DFT results

Crystal, Space group, Functional, Remark, Incompressibility [GPa], experiment
monoclinic AuGe2Pd8, C2/m, MACE-MPA-0 (machine-learned potential), -, 139, -
trigonal CsK5P2, P3m1, PET-OMat-S (machine-learned potential), -, 13, -
orthorhombic AlBa3SiSn2, Imm2, r²SCAN, -, 35, -
tetragonal CdFe6Ga, P4/mmm, PET-OMat-S (machine-learned potential), doubtful: the cell is unstable against strain in DFT, 129, -
orthorhombic AlCa2Sn3Zn4, C222, r²SCAN, -, 58, -
Ta6FeP2, P-62m, HSE06, -, 242, -
rock-salt BaO, Fm-3m, PBEsol, -, 78, bulk modulus = 68.5 GPa
tetragonal MgSe2Zn, P4/mmm, BEEF-vdW, -, 61, -
Zr4RhCu, Cmmm, PET-MAD-S 1.6 (machine-learned potential), -, 105, -
tetragonal MoNbPt6, P4/mmm, MACE-MPA-0 (machine-learned potential), -, 262, -
cubic F3TlYb, Pm-3m, SevenNet-l3i5 (machine-learned potential), -, 56, -
rhombohedral F30O6S7, R-3, rVV10, -, 12, -